Computed values

Task: estimate the r2SCAN meta-GGA result for the point defect Se_O in baddeleyite-type HfO2 (on the O site with 3 Hf neighbours at a mean 2.08 Å, net spin 0 μB at charge +4 and 1 μB at charge +3, in a metastable form at charge +4) (remark: it has rearranged away from the named sites; one charge is never the lowest (negative U); such values missed their lab check).
Answer: photoluminescence linewidth at 0 K for recombination of a conduction-band electron with the defect in charge state +4 0.55 eV